{"compound": "zirconium germanate (ZrGeO₄)", "space_group": "P-4m2", "system": "on the lattice of ZrHfO4", "method": "LDA", "mean distance to the nearest neighbour [Å]": 1.986, "mean distance from the Ge site to its 8 nearest neighbours [Å]": 2.180}
{"compound": "CdZn7S8", "space_group": "P3m1", "system": "+5.4% shear strain between [0001] and [1-100]", "method": "PBE", "mean distance to the nearest neighbour [Å]": 2.366, "shortest distance from Cd to its first shell of neighbours [Å]": 2.490, "longest distance from Cd to its first shell of neighbours [Å]": 2.554}
{"compound": "Ir3Rh", "space_group": "C2/m", "system": "+1.12% shear strain between [100] and [010]", "method": "PBEsol", "mean distance to the nearest neighbour [Å]": 2.682, "shortest distance from Rh to its first shell of neighbours [Å]": 2.691, "longest distance from Rh to its first shell of neighbours [Å]": 2.725}
{"compound": "GaIn₇TeSe₇", "space_group": "P3m1", "system": "+1.8% shear strain between [11-20] and [0001]", "method": "PBE+D3(BJ)", "mean distance to the nearest neighbour [Å]": 2.662, "shortest distance from Ga to its first shell of neighbours [Å]": 2.559, "longest distance from Ga to its first shell of neighbours [Å]": 2.630}
{"compound": "Rb₂BrI", "space_group": "P4/mmm", "system": "on the lattice of Cs2BrI", "method": "PBE", "mean distance to the nearest neighbour [Å]": 3.901, "mean distance from the Rb site to its 14 nearest neighbours [Å]": 4.187}
{"compound": "PtZrSi₂", "space_group": "Pmn2₁", "system": "+3% biaxial strain in the (001) plane, other dimensions held", "method": "PBEsol", "mean distance to the nearest neighbour [Å]": 2.617, "shortest distance from Zr to its first shell of neighbours [Å]": 2.767, "longest distance from Zr to its first shell of neighbours [Å]": 3.607}
{"compound": "NiCo₂Fe₃", "space_group": "P4/mmm", "system": "+5.4% shear strain between [100] and [001]", "method": "r2SCAN", "mean distance to the nearest neighbour [Å]": 2.408, "shortest distance from Co to its first shell of neighbours [Å]": 2.404, "longest distance from Co to its first shell of neighbours [Å]": 2.859}
{"compound": "NiMnAs₂", "space_group": "P-3m1", "system": "-3.6% biaxial strain in the (0001) plane, other dimensions held", "method": "PBE", "remark": "not the ground state", "mean distance to the nearest neighbour [Å]": 2.393, "shortest distance from Ni to its first shell of neighbours [Å]": 2.381, "longest distance from Ni to its first shell of neighbours [Å]": 2.705}
{"compound": "PtNiCu6", "space_group": "P4/mmm", "system": "+4.5% biaxial strain in the (001) plane, other dimensions held", "method": "PBE", "mean distance to the nearest neighbour [Å]": 2.624, "shortest distance from Cu to its first shell of neighbours [Å]": 2.600, "longest distance from Cu to its first shell of neighbours [Å]": 2.720}
{"compound": "ZrHfSn₂O₆", "space_group": "P4/mmm", "system": "on the lattice of Sn2HfTiO6", "method": "PBEsol", "mean distance to the nearest neighbour [Å]": 2.160, "mean distance from the Zr site to its 6 nearest neighbours [Å]": 2.004}
{"compound": "scandium nitride (ScN)", "space_group": "P6₃/mmc", "system": "+1.12% shear strain between [0001] and [1-100]", "method": "LDA", "mean distance to the nearest neighbour [Å]": 2.117, "shortest distance from N to its first shell of neighbours [Å]": 2.117, "longest distance from N to its first shell of neighbours [Å]": 2.211}
{"compound": "rock-salt yttrium nitride", "space_group": "Fm-3m", "system": "-4.5% uniaxial strain along [110], other dimensions held", "method": "PBEsol", "mean distance to the nearest neighbour [Å]": 2.374, "shortest distance from N to its first shell of neighbours [Å]": 2.374, "longest distance from N to its first shell of neighbours [Å]": 2.428}
{"compound": "FeTlCs₂F₆", "space_group": "Fm-3m", "system": "+2.25% shear strain between [110] and [001]", "method": "LDA", "mean distance to the nearest neighbour [Å]": 2.232, "shortest distance from Fe to its first shell of neighbours [Å]": 1.923, "longest distance from Fe to its first shell of neighbours [Å]": 1.923}
{"compound": "lithium metatitanate (Li₂TiO₃)", "space_group": "Immm", "system": "+2.25% shear strain between [001] and [100]", "method": "PBEsol", "mean distance to the nearest neighbour [Å]": 1.969, "shortest distance from O to its first shell of neighbours [Å]": 1.959, "longest distance from O to its first shell of neighbours [Å]": 2.221}
{"compound": "1T-SnSe2", "space_group": "P-3m1", "system": "+2.4% biaxial strain in the (0001) plane, other dimensions held", "method": "PBE+D3(BJ)", "mean distance to the nearest neighbour [Å]": 2.756, "shortest distance from Sn to its first shell of neighbours [Å]": 2.756, "longest distance from Sn to its first shell of neighbours [Å]": 2.756}
{"compound": "YScGaN3", "space_group": "Imm2", "system": "+3% biaxial strain in the (001) plane, other dimensions held", "method": "PBEsol", "mean distance to the nearest neighbour [Å]": 2.229, "shortest distance from Y to its first shell of neighbours [Å]": 2.331, "longest distance from Y to its first shell of neighbours [Å]": 2.402}
{"compound": "Hf₄CN₃", "space_group": "Pmmm", "system": "+2.4% uniaxial strain along [001], other dimensions held", "method": "PBE", "mean distance to the nearest neighbour [Å]": 2.276, "shortest distance from Hf to its first shell of neighbours [Å]": 2.275, "longest distance from Hf to its first shell of neighbours [Å]": 2.341}
{"compound": "Mo₂W₂S₇Se", "space_group": "Pm", "system": "-1.5% biaxial strain in the (001) plane, other dimensions held", "method": "PBE+D3(BJ)", "mean distance to the nearest neighbour [Å]": 2.402, "shortest distance from Se to its first shell of neighbours [Å]": 2.509, "longest distance from Se to its first shell of neighbours [Å]": 2.515}
{"compound": "PbSi₅N₈", "space_group": "F-43m", "system": "on the lattice of GeSi5N8", "method": "PBEsol", "mean distance to the nearest neighbour [Å]": 1.812, "mean distance from the Pb site to its 4 nearest neighbours [Å]": 1.962}
{"compound": "vanadium disulfide (VS₂)", "system": "two-dimensional (2D) nanosheet, on the lattice of NbS2", "method": "PBEsol", "mean distance to the nearest neighbour [Å]": 2.387, "height between the outermost atoms [Å]": 2.872, "mean distance from the V site to its 6 nearest neighbours [Å]": 2.387}
{"compound": "ferberite (iron tungstate)", "space_group": "P2/c", "system": "+2.25% shear strain between [100] and [010]", "method": "PBEsol", "mean distance to the nearest neighbour [Å]": 1.892, "shortest distance from Fe to its first shell of neighbours [Å]": 2.021, "longest distance from Fe to its first shell of neighbours [Å]": 2.083}
{"compound": "indium monosulfide (InS)", "system": "two-dimensional (2D) nanosheet, on the lattice of InSe", "method": "PBE", "mean distance to the nearest neighbour [Å]": 2.589, "height between the outermost atoms [Å]": 5.004, "mean distance from the S site to its 3 nearest neighbours [Å]": 2.589}
{"compound": "La₂O₂Sb₂Se₃S", "system": "two-dimensional (2D) nanosheet", "method": "PBE", "mean distance to the nearest neighbour [Å]": 2.530, "height between the outermost atoms [Å]": 11.29, "lattice constant a [Å]": 4.080, "mean distance from the Sb site to its first shell of neighbours [Å]": 2.773}
{"compound": "Ga2Se2Te", "system": "sheet", "method": "PBE", "mean distance to the nearest neighbour [Å]": 2.642, "height between the outermost atoms [Å]": 6.421, "lattice constant a [Å]": 3.789, "mean distance from the Ga site to its 6 nearest neighbours [Å]": 2.720}